Simulation summary

| Crystal | Space group | Method | Result |
|---|---|---|---|
| Cs2TeCl4Br2 | I4/mmm | r²SCAN | static dielectric constant 7.1 |
| ordered In1.5Ga0.5S1.5Se1.5 | R3, #146 | GGA-PBEsol | cell length a 6.632 Å; cell parameter along the c axis 17.83 Å; theoretical density 5.482 g/cm³; mean nearest-neighbour distance 2.558 Å |